crystal; symmetry; functional; net moment [μB/atom]
Ta₃Zr₈SbO₂₆; P1, triclinic; r2SCAN; 0.00
ZrBa₂K₂Sb₂Te₂; P2₁/c, monoclinic; r2SCAN; 0.00